DFT results

the reaction Ru(chd)(CO)3* → Ru(cyclo[CH2CHCHCHCHCH])(CO)3* + H* on Ru(0001) precovered with 7.5 H per nm² (1.59 nm² cell, chd: 1,3-cyclohexadiene) was studied in harmonic transition-state theory on RPBE//rev-vdW-DF2 (remark: may be too fast, as any rise to the separated fragments isn't counted), where its 200 °C forward rate constant, log10(k/s⁻¹) equals 5.9, its 300 °C forward rate constant, log10(k/s⁻¹) equals 7.4, its 400 °C forward rate constant, log10(k/s⁻¹) equals 8.5 and its log10(s_r) at 300 °C, with s_r the reactive sticking coefficient without blocking by the layer equals -5.6. Within harmonic transition-state theory on r2SCAN+rVV10//rev-vdW-DF2, the dissociation of adsorbed SiH₃OCH(CH₃)₂ into adsorbed CH₃CH(CH₃)O and SiH₃ on the Si-terminated C54 TiSi₂(111) surface (remark: the same calculation in rev-vdW-DF2 missed its lab check on barriers; a lower path, on which other bonds change too, may exist; the barrier may be too low, as DFT didn't follow the whole path; DFT didn't follow the whole path) is found to have a 200 °C forward rate constant, log10(k/s⁻¹) of 3.7, a 300 °C forward rate constant, log10(k/s⁻¹) of 5.0, a 400 °C forward rate constant, log10(k/s⁻¹) of 5.9, a log10(k_rev/s⁻¹) at 300 °C, per site at unit coverages of 3.4 and a base-10 logarithm of the reactive sticking coefficient at 300 °C of -6.3. Within harmonic transition-state theory on rev-vdW-DF2, the reaction Al(CH3CH(CH3)O)(N(CH3)2)* → Al(N(CH3)2)* + CH3CH(CH3)O* on Al-terminated Al3Ti(110) (remark: this method missed its lab check on barriers) is found to have a 200 °C forward rate constant, log10(k/s⁻¹) of 2.5, a 300 °C forward rate constant, log10(k/s⁻¹) of 4.3, a 400 °C forward rate constant, log10(k/s⁻¹) of 5.6 and a log10(k_rev/s⁻¹) at 300 °C, per site at unit coverages of 9.9. Within harmonic transition-state theory on r2SCAN+rVV10//rev-vdW-DF2, *BHCl → *BH + *Cl over Ir(111) (remark: the same calculation in rev-vdW-DF2 missed its lab check on barriers) is found to have a 200 °C forward rate constant, log10(k/s⁻¹) of 12.2, a 300 °C forward rate constant, log10(k/s⁻¹) of 12.4, a 400 °C forward rate constant, log10(k/s⁻¹) of 12.5 and a log10(k_rev/s⁻¹) at 300 °C, per site at unit coverages of 5.9. Within harmonic transition-state theory on optB88-vdW//rev-vdW-DF2, the reaction CH3C(O)CHC(CH2)O* → CH2C(O)CHC(CH2)O* + H* on Co(0001) (remark: the same calculation in rev-vdW-DF2 missed its lab check on barriers) is found to have a 200 °C forward rate constant, log10(k/s⁻¹) of 5.4, a 300 °C forward rate constant, log10(k/s⁻¹) of 6.7, a 400 °C forward rate constant, log10(k/s⁻¹) of 7.7 and a log10(k_rev/s⁻¹) at 300 °C, per site at unit coverages of 6.1. Within harmonic transition-state theory on rev-vdW-DF2, *CH₂C → *CHC + *H over Mo(110) (remark: this method missed its lab check on barriers; the saddle is mainly another motion than the bond's breaking) is found to have a 200 °C forward rate constant, log10(k/s⁻¹) of 11.7, a 300 °C forward rate constant, log10(k/s⁻¹) of 11.8, a 400 °C forward rate constant, log10(k/s⁻¹) of 11.9 and a log10(k_rev/s⁻¹) at 300 °C, per site at unit coverages of 3.2. the reaction Cu(acac)2* → Cu(CH3C(O)CHC(CH2)O)(acac)* + H* on Al-terminated θ-CuAl2(001) precovered with 2.7 C2H5 per nm² (1.83 nm² cell, acac: acetylacetonate) was studied in harmonic transition-state theory on RPBE//rev-vdW-DF2 (remark: the surface itself rearranges; a bond is so stretched that an adsorbate may be little more than its pieces; it may split as it lands; may be too fast, as any rise to the separated fragments isn't counted), where its 200 °C forward rate constant, log10(k/s⁻¹) equals 6.3, its 300 °C forward rate constant, log10(k/s⁻¹) equals 7.4 and its 400 °C forward rate constant, log10(k/s⁻¹) equals 8.2. Within harmonic transition-state theory on RPBE//rev-vdW-DF2, SiClCH₂CHCH₂* -> SiCH₂CHCH₂* + Cl* on IrSi(011) with Si termination, in the b < a < c setting (remark: the saddle has no imaginary mode on a rigid slab) is found to have a 200 °C forward rate constant, log10(k/s⁻¹) of 8.6, a 300 °C forward rate constant, log10(k/s⁻¹) of 9.3, a 400 °C forward rate constant, log10(k/s⁻¹) of 9.7 and a log10(k_rev/s⁻¹) at 300 °C, per site at unit coverages of 5.0.